ordered Sc0.5In0.5N (space group No. 5) | WC (remark: doubtful: it includes the strain energy of another functional's geometry) | enthalpy of formation -0.92 eV per atom
Ti2VTa2C5 (space group No. 166) | MS2 (remark: doubtful: it includes the strain energy of another functional's geometry) | enthalpy of formation -0.69 eV per atom
ScCoAl (space group No. 38) | PBE | enthalpy of formation -0.48 eV per atom
Ba2ZrTiO6 (space group P4/mmm) | PBEsol | enthalpy of formation -3.33 eV per atom
Sr2MgWO6 (space group No. 225) | PBE | enthalpy of formation -2.78 eV per atom
tetragonal SrHfO3 (space group I4/mcm) | LDA (remark: doubtful: it includes the strain energy of another functional's geometry) | enthalpy of formation -3.71 eV per atom [experiment: SrHfO3 (Pnma): formation enthalpy -426.26 kcal/mol (298 K)]
NiAgSn8 (space group C222) | PBEsol | enthalpy of formation -0.10 eV per atom
alpha-Ga2O3 (space group R-3c) | LDA | enthalpy of formation -2.19 eV per atom [experiment: Ga2O3 (C2/m): formation enthalpy -1091 kJ/mol]
VTiNbO6 (space group No. 8) | PBE | enthalpy of formation -2.65 eV per atom
ScN (space group No. 187) | SevenNet-l3i5 (machine-learned potential) | enthalpy of formation -1.47 eV per atom [experiment: ScN (Fm-3m): formation enthalpy -75 kcal/mol (298 K)]
YInAlAs3 (space group No. 107) | PBEsol | enthalpy of formation -0.51 eV per atom
HfZr2NbO8 (space group P-4m2) | MACE-MPA-0 (machine-learned potential) | enthalpy of formation -3.29 eV per atom
SbGaS2Te (space group No. 44) | r2SCAN | enthalpy of formation -0.23 eV per atom
K4HgP2 (space group No. 166) | PET-OMat-S (machine-learned potential) | enthalpy of formation -0.38 eV per atom
In3Ga2P2As3 (space group R3m) | rSCAN (remark: doubtful: it includes the strain energy of another functional's geometry) | enthalpy of formation -0.39 eV per atom
NbSi3C4 (space group No. 156) | PET-MAD-S 1.6 (machine-learned potential) | enthalpy of formation -0.15 eV per atom
Bi2NiAlO6 (space group No. 146) | PBEsol | enthalpy of formation -1.58 eV per atom
Co3RuSi4 (space group No. 146) | optB88-vdW (remark: doubtful: it includes the strain energy of another functional's geometry) | enthalpy of formation -0.45 eV per atom
W2ReS6O3 (space group No. 65) | r2SCAN (remark: doubtful: it includes the strain energy of another functional's geometry) | enthalpy of formation -0.67 eV per atom
In2Ga2SSe3 (space group No. 156) | PBE+D4 (remark: doubtful: the cell isn't fully relaxed) | enthalpy of formation -0.53 eV per atom
WReSe4 (space group No. 187) | r2SCAN (remark: doubtful: it includes the strain energy of another functional's geometry) | enthalpy of formation -0.33 eV per atom
CsAuO2 (space group No. 194) | WC (remark: doubtful: it includes the strain energy of another functional's geometry) | enthalpy of formation -0.39 eV per atom
YPb2PS6 (space group No. 225) | PBE (remark: doubtful: it includes the strain energy of another functional's geometry) | enthalpy of formation -0.42 eV per atom
Sc5YN6 (space group No. 12) | PET-MAD-S 1.6+D3(BJ) (machine-learned potential) | enthalpy of formation -2.24 eV per atom
InGaAsSb (space group No. 156) | PET-OMat-S (machine-learned potential) | enthalpy of formation -0.15 eV per atom
Sr2BiNbSe6 (space group No. 123) | PBEsol (remark: doubtful: it includes the strain energy of another functional's geometry) | enthalpy of formation -0.84 eV per atom
ordered TiGa0.5Al0.5 (space group No. 47) | PBE | enthalpy of formation -0.43 eV per atom
MgSnAs2 (space group No. 160) | LDA | enthalpy of formation -0.22 eV per atom
ordered CuSe0.25Te0.75 (space group No. 99) | rev-vdW-DF2 (remark: doubtful: it includes the strain energy of another functional's geometry) | enthalpy of formation -0.05 eV per atom
Ga4TeSe2S (space group P3m1) | LDA (remark: doubtful: it includes the strain energy of another functional's geometry) | enthalpy of formation -0.51 eV per atom
Ag2Sb (space group No. 129) | PBEsol | enthalpy of formation 0.02 eV per atom
TiNiSi4 (space group No. 38) | LDA (remark: doubtful: it includes the strain energy of another functional's geometry) | enthalpy of formation -0.30 eV per atom